Computed values

[r²SCAN+U] Mo₄La₅O₁₆ [P1]: net spin moment = 0.12 μB/atom